Compound	Symmetry	Functional	Remark	Undoped Seebeck coefficient (600 K) [μV/K]	Undoped Seebeck coefficient (900 K) [μV/K]
tetragonal BaAg2SiSe4	I-42m	r2SCAN with spin–orbit coupling	The undoped crystal's own electrons and holes change the coefficient by 10 μV/K or more up to 10¹⁸ per cm³ at 900 K, and the second set's often at heavier doping and lower temperature too. Those values hang on the gap, and on giving electrons and holes the same relaxation time. r2SCAN usually makes a gap too narrow. HSE06 gives these bands a gap of 1.21 eV	-261	-188